crystal	space group	theory	remark	ΔH_mix relative to WO3 (P-421m) and MoO3 (P-421m) [meV per atom]
Mo3WO12	Cm	DFT (PBEsol)	doubtful: the cell and its end members may not have kept one structure	1.542
orthorhombic MoWO6	Cmm2, orthorhombic	r2SCAN meta-GGA	doubtful: the cell and its end members may not have kept one structure	4.247